rev-vdW-DF2 run on IrCl(CO) adsorbed on Al/Ir-terminated IrAl(110) finished: total net Bader charge summed over the adsorbate atoms = -1.21 e, adsorbate-induced work function change, one adsorbate per 1.02 nm² = 0.32 eV, upper end of the adsorbate's harmonic vibrational spectrum = 1963 cm⁻¹
r2SCAN+rVV10 run on atomic F adsorbed on fluorinated monoclinic HfO2(001), with 7.6 bridging F per nm², coverage 0.95 per nm² (remark: one of several forms of this termination; the surface is metastable, as it has a lower form) finished: q_ads (Bader, net) = -0.67 e, adsorbate-induced shift of the vacuum level = 0.37 eV, absolute value of the Hirshfeld magnetic moment on the adsorbate = 0.07 μ_B